ordered Hf₀.₅Zr₀.₅N (space group P4/mmm, tetragonal); rev-vdW-DF2 (remark: doubtful: it includes the strain energy of another functional's geometry); E_mix (ref. HfN and ZrN, both Fm3̄m): 2.428 meV/atom
hafnium zirconium nitride (HfZr₂N₃) (space group Immm, orthorhombic); DFT (LDA) (remark: doubtful: it includes the strain energy of another functional's geometry); E_mix (ref. HfN and ZrN, both Fm3̄m): -3.771 meV/atom